Computed values

| compound | case | method | remark | result |
|---|---|---|---|---|
| a-SiO2 with an OH site density of 4.1 sites/nm² | reaction O-H* + RuO4 → O-RuO3(OH)* at a full inhibitor layer of 1,2,4-triazole (bound by triazole + OH* → C2H2N3* + H2O; 3.4 per nm²), 1.45 nm² cell | HSE06-D3(BJ)//r2SCAN+rVV10 | not checked against measurements; an unconfirmed saddle; its electronic state is in doubt; one patch of a glass that a learned potential made; the slab has a lower form | transition-state energy referenced to the reactants at infinite separation 1.56 eV; Ea from the adsorbed state 2.07 eV; ETS(inhibited) − ETS(uninhibited), each at its best site 0.76 eV |
| a-Al2O3 with an OH site density of 7.2 sites/nm² | reaction O-H* + Mo(NtBu)2(NMe2)2 → O-Mo(NtBu)(NHtBu)(NMe2)2* (Mo(NtBu)2(NMe2)2 = bis(tert-butylimido)bis(dimethylamido)molybdenum), 2.22 nm² cell | optB88-vdW//r2SCAN+rVV10 | r2SCAN+rVV10 missed its lab check on barriers; a lower path may exist; a proton moves first, over the path's highest saddle; one patch of a glass that a learned potential made; the slab has a lower form | transition-state energy (relative to the separated reactants, after a proton's move) -1.71 eV; transition-state energy of a proton's move on adsorption (relative to the separated reactants) -1.55 eV |
| bare W(110) | reaction MoO2Cl2 → MoO2Cl* + Cl* at a full inhibitor layer of 3-hexyne (bound by hexyne → C6H9* + ½ H2; 3.4 per nm²), less one molecule per cell,, 1.48 nm² cell | optB88-vdW//r2SCAN+rVV10 | not checked against measurements; an unconfirmed saddle | transition-state energy referenced to the reactants at infinite separation -3.99 eV; Ea from the adsorbed state 0.32 eV |
| amorphous Si3N4 surface with 4.3 NH2 nm⁻² and 4.3 NH nm⁻² | reaction N-H* + HfCp2Cl2 → N-Hf(C5H5)2Cl* + HCl (HfCp2Cl2 = dichlorobis(cyclopentadienyl)hafnium), 1.16 nm² cell | ωB97M-V//r2SCAN+rVV10 | r2SCAN+rVV10 missed its lab check on barriers; its edge-sharing tetrahedra may be unusually reactive; one patch of a glass that a learned potential made; the slab has a lower form | transition-state energy referenced to the reactants at infinite separation -0.04 eV |
| clean (100) surface of TiN | reaction [C2H3O2]* + Ru(tmm)(CO)3 → [C2H3O2]Ru(tmm)(CO)2* + CO (Ru(tmm)(CO)3 = tricarbonyl(trimethylenemethane)ruthenium) at a full inhibitor layer of acetic acid (bound by AcOH → C2H3O2* + ½ H2; 5.6 per nm²), 1.78 nm² cell | rev-vdW-DF2//r2SCAN+rVV10 | not checked against measurements; from a constrained structure, not a true saddle | transition-state energy referenced to the reactants at infinite separation 3.95 eV; Ea from the adsorbed state 4.34 eV |
| pristine Mo(110) | reaction MoCl5 → MoCl4* + Cl* at a full inhibitor layer of acetone (bound by acetone → C3H5O* + ½ H2; 4.6 per nm²), 1.54 nm² cell | optB88-vdW//r2SCAN+rVV10 | not checked against measurements; from a constrained structure, not a true saddle; the inhibitors move aside, over an unknown barrier | transition-state energy referenced to the reactants at infinite separation -1.22 eV |
| amorphous-phase GeO2 | reaction Ge-O + HF → Ge-F + H-O of one molecule with one Ge-O bond, at one 1.76 Å bond picked as typical, with the attacked Ge bonded to O at 1.74, O at 1.76, O at 1.76 and O at 1.77 Å, and the leaving O to 2 Ge at an angle of 126° to the bond | rev-vdW-DF2 on r2SCAN+rVV10 geometries | barely checked against measurements; a learned potential made the glass; probably about 0.2 eV too low, to judge by coupled cluster on molecules; the attacked bond doesn't fully break | saddle-point energy (isolated molecule + pristine glass taken as zero) 0.53 eV; ETS − E(lowest state of the molecule beside the bond) 0.88 eV |
| amorphous-phase CaMgSi2O6 | reaction Si-O + H2O → Si-OH + H-O of one molecule with one Si-O bond, lowest found in a search over such bonds | rev-vdW-DF2 on r2SCAN+rVV10 geometries | barely checked against measurements; a learned potential made the glass; probably about 0.2 eV too low, to judge by coupled cluster on molecules; the search is unsure in glasses with a metal | saddle-point energy (isolated molecule + pristine glass taken as zero) -0.12 eV |
| pristine Ru(0001) | reaction TiI4 → TiI3* + I*, 1.01 nm² cell | optB88-vdW//r2SCAN+rVV10 | r2SCAN+rVV10 missed its lab check on barriers; a lower path may exist | transition-state energy referenced to the reactants at infinite separation -5.20 eV |
| organosilicate glass (SiCOH) with CH2 as a quarter of its bridges (modelled as Si32C16O48H32) | reaction Si-C + H2 → Si-H + H-C of one molecule with one Si-C bond, at one 1.86 Å bond picked for a low transition state, with the attacked Si bonded to 1 O and 3 C, and the leaving C to 2 H and 2 Si at angles of 99°, 107° and 132° to the bond | r2SCAN+rVV10 | barely checked against measurements; the glass is a bond-switching model; other bonds change too; probably about 0.2 eV too low, to judge by coupled cluster on molecules | saddle-point energy (isolated molecule + pristine glass taken as zero) 2.67 eV; ETS − E(lowest state of the molecule beside the bond) 2.68 eV |
| a-HfO2 with an OH site density of 6.7 sites/nm² | reaction O-[C5H13O2Si]* + Hf(MeCp)2Me(OMe) → O-Hf(MeCp)2(OMe)* + [C5H13O2Si]Me* (Hf(MeCp)2Me(OMe) = methoxo(methyl)bis(methylcyclopentadienyl)hafnium) at a full inhibitor layer of trimethoxy(propyl)silane (bound by Si(nPr)(OMe)3 + H* → SiC5H13O2* + CH4O; 2.5 per nm²), less one molecule per cell,, 1.19 nm² cell | rev-vdW-DF2//r2SCAN+rVV10 | not checked against measurements; a spectator ligand has slipped on or left its metal; an unconfirmed saddle; one patch of a glass that a learned potential made | transition-state energy referenced to the reactants at infinite separation 1.25 eV; Ea from the adsorbed state 2.22 eV |
| Si44N62H26 supercell representing amorphous SiN:H with 20 at% H | reaction Si-H + H2S → Si-SH + H2 of one molecule with one Si-H bond, at one 1.47 Å bond picked for a low transition state, with the attacked Si bonded to 1 H and 3 N, and the leaving H to 1 Si | r2SCAN+rVV10 | barely checked against measurements; the glass is a bond-switching model; other bonds change too; probably about 0.2 eV too low, to judge by coupled cluster on molecules | saddle-point energy (isolated molecule + pristine glass taken as zero) 1.32 eV; ETS − E(lowest state of the molecule beside the bond) 2.06 eV |
| pristine Cu(111) | reaction RuO4 → RuO3* + O* at a full inhibitor layer of methanethiol (bound by MeSH → CH3S* + ½ H2; 6.1 per nm²), 1.48 nm² cell | r2SCAN+rVV10 | not checked against measurements | transition-state energy referenced to the reactants at infinite separation -1.33 eV; ETS(inhibited) − ETS(uninhibited), each at its best site 1.48 eV; final-state energy with products adsorbed, relative to reactants at infinite separation -2.14 eV |
| pristine Co(0001) | reaction Hf(NMe2)4 → Hf(NMe2)3* + NMe2* (Hf(NMe2)4 = tetrakis(dimethylamido)hafnium) at a full inhibitor layer of acetic acid (bound by AcOH → C2H3O2* + ½ H2; 6.8 per nm²), less one molecule per cell,, 1.47 nm² cell | optB88-vdW//r2SCAN+rVV10 | not checked against measurements; the top may be a constrained point on the way into the layer | transition-state energy referenced to the reactants at infinite separation -0.46 eV |
| a-Ta2O5 with an OH site density of 4.7 sites/nm² | reaction [C4H9O3P]H* + HfCl4 → [C4H9O3P]HfCl3* + HCl at a full inhibitor layer of butylphosphonic acid (bound by BuPO3H2 + OH* → PC4H10O3* + H2O; 4.7 per nm²), 1.27 nm² cell | r2SCAN+rVV10 | not checked against measurements; one patch of a glass that a learned potential made; the slab has a lower form | transition-state energy referenced to the reactants at infinite separation 0.33 eV; Ea from the adsorbed state 0.83 eV; overall energy change of reaction from isolated reactants to isolated products -0.12 eV |
| amorphous-phase InGaZnO4 | reaction Zn-O + H2O → Zn-OH + H-O of one molecule with one Zn-O bond, at one 1.89 Å bond picked as typical, with the attacked Zn bonded to 4 O, and the leaving O to 2 Ga and 1 Zn at angles of 114° and 128° to the bond | r2SCAN on r2SCAN+rVV10 geometries | barely checked against measurements; a learned potential made the glass; other bonds change too; probably about 0.2 eV too low, to judge by coupled cluster on molecules; the search is unsure in glasses with a metal; the attacked bond doesn't fully break | saddle-point energy (isolated molecule + pristine glass taken as zero) 1.39 eV |